Simulation summary

V_Ga near the Al₂O₃/(0001)-oriented GaN interface, 0.8 Å into the GaN from interface 1, the Ga face, (0001), of GaN against Al2O3 by DFT-HSE06 (remark: one site in one model; a metastable level; a broken-symmetry spin state; this method missed its lab check) → transition level above valence band of GaN (0/-1) 1.13 eV